[PET-OMat-S+D3(BJ) (machine-learned potential)] In3GaSe3S (P3m1), Cd substituting for Ga, under -1.6% of biaxial strain in the (0001) plane (on the ordered crystal's own axes), 1 in 4: substitutional energy = 0.67 eV
[PBEsol+D3] In3As2Sb (P1), Cd-on-In substitution (Cd_In) (site 6 of 6), 1 of 12 replaced (remark: doubtful: it includes the strain energy of another functional's geometry): substitutional energy = 0.63 eV
[DFT-PBE] NbMoN2 (Pmm2), W substituting for Nb, 1 in 8: substitutional energy = 2.04 eV
[RPBE] Ba2ScTaO6 (Amm2), Cl-on-O substitution (Cl_O) (next to 2 Ta), 1 of 18 replaced (remark: doubtful: it includes the strain energy of another functional's geometry): substitutional energy = 3.30 eV
[SevenNet-l3i5 (machine-learned potential)] Na6ZnSe4 (P63mc), Cl-on-Se substitution (Cl_Se) (7-fold site), 1 of 16 replaced: substitutional energy = -0.84 eV
[DFT-r2SCAN] phase III KNO3, Sr-on-K substitution (Sr_K), 1 of 7 replaced (remark: doubtful): substitutional energy = -1.21 eV
[DFT (LDA)] G-phase Ta6Ni16Si7, Ge-on-Si substitution (Ge_Si) (site 1 of 2), 1 of 7 replaced (remark: doubtful: it includes the strain energy of another functional's geometry): substitutional energy = 1.18 eV
[PBE+D3(BJ)] TiMoS4 (P-6m2), Cl-on-S substitution (Cl_S) (next to 3 Mo), 1 of 16 replaced: substitutional energy = 0.62 eV
[DFT-r2SCAN] InAl5N6 (P3m1), Ge-on-Al substitution (Ge_Al) (site 1 of 5), 1 of 20 replaced (remark: doubtful: it includes the strain energy of another functional's geometry): substitutional energy = 3.93 eV
[DFT-PBE] ZrN (I4/mmm), W-on-Zr substitution (W_Zr), (001)-oriented, in-plane biaxial strain of -0.75%, 1 of 16 sites doped: substitutional energy = 3.80 eV
[DFT-PBEsol] Pt3CuAl4 (R3), In-on-Al substitution (In_Al) (next to 1 Cu and 6 Pt), 1 of 16 replaced: substitutional energy = 1.52 eV
[MACE-MPA-0 (machine-learned potential)] InAlN2 (R3m), Si-on-In substitution (Si_In), 1 of 7 replaced: substitutional energy = -3.66 eV